Computed values

Task: estimate the r2SCAN+rVV10 result for the (10-14) BiNaSe2 surface [R-3m].
Answer: γ_surf 0.39 J/m²

Q: What does r2SCAN meta-GGA give for the (001) FeNdRu surface [Imma]?
A: The γ_surf is 1.55 J/m².

Task: estimate the r2SCAN+rVV10 result for the (013) S2SeY2 surface [Pnma].
Answer: γ_surf 0.82 J/m²

Task: estimate the r2SCAN meta-GGA result for the (110) Cu3Ni4O12Sc surface [Im-3].
Answer: γ_surf 1.21 J/m²

Q: What does r2SCAN meta-GGA give for the (211) chalcopyrite As2SnZn surface?
A: The γ_surf is 0.69 J/m².

Q: What does r2SCAN meta-GGA give for the (110) AlCaLaO4 surface [I4mm]?
A: The γ_surf is 1.36 J/m².

Q: What does r2SCAN meta-GGA give for the (110) CsO2Sb surface [C2/c]?
A: The γ_surf is 0.21 J/m².

Task: estimate the r2SCAN meta-GGA result for the (011) surface of PbTi3O7 [P21/m].
Answer: γ_surf 0.70 J/m²